First-principles data

## V₇Zn₁₆Bi₈SbO₄₈ (P1, triclinic)
DFT (r2SCAN) results
calculated energy gap: 3.02 eV